Calculated properties

## Y₂TaC₂ (C2/c), face: (1 0 -1), rich: C
r2SCAN results
γ_(101̄) (most stable termination, C-rich limit): 1.40 J m⁻²
Φ of the (101̄) surface (lowest-energy termination, C-rich limit): 2.82 eV